First-principles data

monoclinic GaInZnTe$_{2}$Se$_{2}$ in C2 by HSE → mean nearest-neighbour (NN) distance of indium for a coordination number of 4 2.698 Å, mean nearest-neighbour (NN) distance of gallium for a coordination number of 4 2.541 Å
orthorhombic Ga$_{4}$Zn$_{2}$InMgBa$_{2}$ in C222 by r²SCAN → mean nearest-neighbour (NN) distance of indium for a coordination number of 4 2.756 Å
In2AlSb3 in Cm by r²SCAN → mean nearest-neighbour (NN) distance of indium for a coordination number of 4 2.819 Å
monoclinic In$_{4}$GaBAs$_{6}$ in Cm by r²SCAN → mean nearest-neighbour (NN) distance of indium for a coordination number of 4 2.617 Å
monoclinic AlIn$_{2}$PTe$_{3}$ in Cm by r²SCAN → mean nearest-neighbour (NN) distance of indium for a coordination number of 4 2.754 Å
monoclinic InGaP$_{2}$ in C2/m by r²SCAN → mean nearest-neighbour (NN) distance of indium for a coordination number of 4 2.589 Å
triclinic InAlLi$_{2}$SeS$_{3}$ in P1 by r²SCAN → mean nearest-neighbour (NN) distance of indium for a coordination number of 4 2.504 Å
Al2InGaTe2SeS in Cm by r2SCAN+D3(BJ) → mean nearest-neighbour (NN) distance of indium for a coordination number of 4 2.708 Å, mean nearest-neighbour (NN) distance of aluminum for a coordination number of 4 2.513 Å